We ran r2SCAN+U on rhombohedral NiSnF$_{6}$ (R$\bar{3}$) and found that its mean linear thermal expansion (100 K) is 12.2 ppm/K, its mean linear thermal expansion (200 K) is 20.0 ppm/K, its mean linear thermal expansion (300 K) is 23.0 ppm/K, its mean linear thermal expansion (400 K) is 25.0 ppm/K and its mean linear thermal expansion (500 K) is 25.0 ppm/K.